Simulation summary

formula & method & d$_{reactant}$(Pb-N), leaving ligand [Å] & total Wiberg-Mayer bond order to the leaving ligand & relaxed bond force constant k$_{relaxed}$ for the bond that dissociates [N/m] & total Bader charge of the departing ligand in the reactant complex [e] & ΔE$_{elec}$ for dissociation into unrelaxed fragments [kJ/mol] \\
\hline
gas-phase reaction Pb(NEt2)2 → Pb(NEt2) + NEt2 & PBE0-D3(BJ) & 2.158 & 0.94 & 214 & -0.51 & 219 \\